Computed values

Task: estimate the PBEsol result for monoclinic ordered Sr₂AsCl₀.₅Br₀.₅ [#10] ((100) biaxial strain, ε = -1%) (remark: doubtful).
Answer: static permittivity 14.2

Task: estimate the HISS result for tetragonal ScNb₂Zn [#123] (remark: without LO-TO splitting).
Answer: top optical phonon 261 cm-1